Calculated properties

MgYTl (space group P-62m) by PBEsol → near-Fermi-level density of states (DOS, window half-width ≈ 0.2 eV) 0.204 states/eV per atom
LaRhGa3(100) surface (space group I4mm), 8.6 Å slab by PBEsol → near-Fermi-level density of states (DOS, window half-width ≈ 0.2 eV) 0.601 states/eV per atom
Mo3MnGa2C2 (space group P3m1), (11-20) surface, 7.5 Å film by PBEsol → near-Fermi-level density of states (DOS, window half-width ≈ 0.2 eV) 0.654 states/eV per atom, spin polarization around the Fermi energy -11.28 %, largest local magnetic moment (spin contribution) 2.432 Bohr magnetons
Ca2Pd6Sb3(10-10) surface (space group P-62m), 13.2 Å slab by v2-sregTM → near-Fermi-level density of states (DOS, window half-width ≈ 0.2 eV) 0.430 states/eV per atom
Pt2ZnSi2 (space group C2/m) by optB88-vdW → near-Fermi-level density of states (DOS, window half-width ≈ 0.2 eV) 0.288 states/eV per atom
Ag8Sb (space group I4/mmm) by r2SCAN+SOC → near-Fermi-level density of states (DOS, window half-width ≈ 0.2 eV) 0.257 states/eV per atom
MgIn2(10-10) surface (space group P-62m), 9.7 Å slab by LDA (remark: doubtful) → near-Fermi-level density of states (DOS, window half-width ≈ 0.2 eV) 0.566 states/eV per atom
Sc2PdZn6 (space group C2/m), (100) surface, 9.0 Å film by HSE06 → near-Fermi-level density of states (DOS, window half-width ≈ 0.2 eV) 0.362 states/eV per atom